Task: estimate the r²SCAN+U+rVV10 result for falottaite (MnC2O4·3H2O).
Answer: mean atoms-in-molecules (AIM) charge on Mn 1.60 e, mean atoms-in-molecules (AIM) charge on H 0.64 e, mean atoms-in-molecules (AIM) charge on C 1.75 e and mean atoms-in-molecules (AIM) charge on O -1.28 e

Q: What does DFT (r2SCAN) give for K4AmO4 (C2/m)?
A: The hole effective mass along the b axis is 0.42 m₀ and the hole band mass in a direction inclined at 3° to [100] is 29 m₀.

Q: What does r²SCAN+rVV10 give for CsLiZrBr6 (P-31c)?
A: The Bader volume averaged over Cs sites is 39.4 Å^3, the Bader volume averaged over Li sites is 3.8 Å^3, the Bader volume averaged over Zr sites is 12.7 Å^3 and the Bader volume averaged over Br sites is 39.8 Å^3.

Task: estimate the r²SCAN+U result for SrUF6 (Fm-3m).
Answer: mean atoms-in-molecules (AIM) charge on Sr 1.76 e, mean atoms-in-molecules (AIM) charge on U 2.88 e and mean atoms-in-molecules (AIM) charge on F -0.77 e

Task: estimate the r²SCAN+rVV10 result for diindium triselenide (In2Se3) (I4_1md).
Answer: mean atoms-in-molecules (AIM) charge on In 1.11 e and mean atoms-in-molecules (AIM) charge on Se -0.74 e

Q: What does DFT (r2SCAN) give for Ti4Pt2Zn5 (P2/m)?
A: The magnetization M is 0.0 μB per atom.

Task: estimate the r²SCAN+rVV10 shifted to the HSE06 gap result for CuPSe3 (C2/m).
Answer: computed offset of the absorption onset above the band gap 0.11 eV, optical absorption edge at 10 μm⁻¹ (direct transitions only) 1.04 eV, linear absorption coefficient (direct transitions, 589 nm) 30 per μm and ideal solar cell efficiency η (thickness L = 0.5 μm, direct absorption) 26.7 %

Task: estimate the r²SCAN+rVV10 result for InPSe2S2 (C2).
Answer: hole effective mass m_h* at 14° from [001] 0.70 m₀, hole effective mass along the b axis 0.71 m₀ and hole effective mass at 14° from the normal to the bc plane 1.1 m₀

Task: estimate the DFT (r2SCAN) result for AcRhTeO6 (P312).
Answer: bulk modulus B_0 143 GPa

Task: estimate the DFT (r2SCAN) result for Ce3Cu4Ge4 (Immm).
Answer: cerium 5d density of states at the Fermi energy per eV per cerium atom 0.34, cerium 4f density of states at the Fermi energy per eV per cerium atom 1.67, copper 3d density of states at the Fermi energy per eV per copper atom 0.069, germanium 4s density of states at the Fermi energy per eV per germanium atom 0.009 and germanium 4p density of states at the Fermi energy per eV per germanium atom 0.16

Task: estimate the DFT (r2SCAN) result for monoclinic calcium gallate.
Answer: elastic stiffness constant C11 116 GPa, elastic stiffness constant C12 50.3 GPa, elastic stiffness constant C13 58.3 GPa, elastic stiffness constant C22 146 GPa, elastic stiffness constant C23 56.1 GPa and elastic stiffness constant C33 179 GPa

Task: estimate the DFT (r2SCAN) result for K2LiAlCl6 (Fm-3m).
Answer: shortest Al–Cl bond length 2.33 Å, shortest Li–Cl bond length 2.55 Å and shortest K–Cl bond length 3.45 Å

Task: estimate the hybrid DFT (HSE06) result for Ag2NbV2S6 (P-1).
Answer: computed E_gap 0.8 eV

Q: What does DFT (r2SCAN) give for CeNi2Al5 (Immm)?
A: The imaginary part of the interband dielectric function at 0.5 eV is 55, the imaginary part of the interband dielectric function at 0.75 eV is 42, the imaginary part of the interband dielectric function at 1 eV is 29, the imaginary part of the interband dielectric function at 1.25 eV is 23, the imaginary part of the interband dielectric function at 1.5 eV is 23 and the imaginary part of the interband dielectric function at 2 eV is 22.

Task: estimate the DFT (r2SCAN) result for Ca3Y3Pt4 (Amm2).
Answer: Bader volume averaged over Ca sites 15.7 Å^3, Bader volume averaged over Y sites 17.6 Å^3 and Bader volume averaged over Pt sites 35.0 Å^3

Q: What does DFT (r2SCAN) give for Na3Pb2TcO6 (C2/m)?
A: The Tc atomic magnetic moment μ(Tc) is 1.30 Bohr magnetons.

Q: What does DFT (r2SCAN) give for Ba13In2 (P-1)?
A: The bulk modulus B_0 is 10 GPa.

Q: What does r²SCAN+U give for Sr3YFe2O9 (P-3m1)?
A: The unscreened Drude ħω_p is 2.23 eV, the absorptance averaged over the solar spectrum in the opaque limit is 74 %, the T_lum (film thickness 10 nm) is 75 %, the spectral width of the hyperbolic regime is 0.00 eV and the average imaginary part of the interband relative permittivity (800–2500 nm) is 5.0.

Q: What does DFT (r2SCAN) give for La4Co2Ni5 (P2/m)?
A: The principal EFG component V_zz at the Co site is 4.18 ×10²¹ V/m², the EFG asymmetry parameter η at the Co site is 0.89, the Co quadrupolar coupling constant C_Q (absolute value) is 42.5 MHz and the maximum cobalt nuclear quadrupole resonance (NQR) frequency is 8.33 MHz.

Q: What does r²SCAN+rVV10 give for PbZnInBr5 (C2/c)?
A: The principal EFG component V_zz at the Pb site is -17.1 ×10²¹ V/m², the EFG asymmetry parameter η at the Pb site is 0.13, the principal EFG component V_zz at the Zn site is -1.22 ×10²¹ V/m², the EFG asymmetry parameter η at the Zn site is 0.37, the Zn quadrupolar coupling constant C_Q (absolute value) is 3.59 MHz and the maximum zinc nuclear quadrupole resonance (NQR) frequency is 1.05 MHz.

Task: estimate the DFT (r2SCAN) result for HfTi2Ru (Immm) (remark: metallic, and in good metals electrons carry most of the heat).
Answer: bulk-to-shear modulus ratio 1.86, compressional wave velocity 5.30 km s⁻¹, shear-wave speed c_s 2.97 km s⁻¹, Debye sound velocity v_D 3.30 km s⁻¹, Debye temperature T_D 382 K and minimum lattice thermal conductivity 0.95 W/(m K)

Q: What does r²SCAN shifted to the HSE06 gap give for CsLiPdF6 (P312)?
A: The n_o(589 nm) is 1.60 and the refractive index n_c at 589 nm is 1.59.

Q: What does hybrid DFT (HSE06) give for hafnium tin carbide MAX phase?
A: The computed E_gap is 0.0 eV.

Q: What does DFT (r2SCAN) give for PrMgSi2 (I4_1/amd)?
A: The real part ε_1 of the complex permittivity for 633 nm light is 4.2 and the imaginary relative permittivity (2nk) at 633 nm is 22.